Calculated properties

| Compound | Symmetry | Case | Functional | Result |
|---|---|---|---|---|
| alpha-WB | I41/amd | (110) surface, slab: large | RPBE | adsorption energy of H by RPBE -0.12 eV; adsorption energy of OH by RPBE -0.472 eV; adsorption energy of H less that of OH by RPBE 0.35 eV |
| Pd7Se4 (001) | #18 | - | RPBE | adsorption energy of H by RPBE -0.16 eV; adsorption energy of S by RPBE -0.22 eV; adsorption energy of H less that of S by RPBE 0.07 eV |
| Ta2YN4 (130) | #63 | slab: large | RPBE | adsorption energy of H by RPBE 0.126 eV |
| Pt5Mn3 (221) | #65 | - | RPBE | adsorption energy of H by RPBE -0.40 eV; adsorption energy of CH3 by RPBE 0.72 eV; adsorption energy of H less that of CH3 by RPBE -1.12 eV |
| NiZr2Ge2 (010) | #12 | slab: large | RPBE | adsorption energy of H by RPBE -0.989 eV |
| Hf3Se2 (001) | #139 | - | RPBE | adsorption energy of H by RPBE 0.74 eV |
| AlW2Si3 | #151 | slab: large | RPBE | adsorption energy of H by RPBE -0.49 eV; adsorption energy of Cl by RPBE -1.41 eV; adsorption energy of H less that of Cl by RPBE 0.93 eV |
| LaMn2Ge2 | I4/mmm | (001) surface, slab: large | RPBE | adsorption energy of H by RPBE -0.28 eV; adsorption energy of N by RPBE -0.43 eV; adsorption energy of H less that of N by RPBE 0.148 eV |
| Ni16Mn6As7 (111) | #225 | slab: large | RPBE | adsorption energy of H by RPBE -0.62 eV; adsorption energy of O by RPBE -1.05 eV; adsorption energy of H less that of O by RPBE 0.43 eV |
| Cu2HgSnTe4 | I-42m | (001) surface | RPBE | adsorption energy of H by RPBE 1.06 eV; adsorption energy of OH by RPBE 1.28 eV; adsorption energy of H less that of OH by RPBE -0.23 eV |
| Ni2La3B2N3 (001) | #139 | - | RPBE | adsorption energy of H by RPBE -0.33 eV; adsorption energy of Cl by RPBE -2.12 eV; adsorption energy of H less that of Cl by RPBE 1.79 eV |
| SnCuGd (10-12) | #186 | - | RPBE | adsorption energy of H by RPBE -0.82 eV; adsorption energy of S by RPBE -2.78 eV; adsorption energy of H less that of S by RPBE 1.95 eV |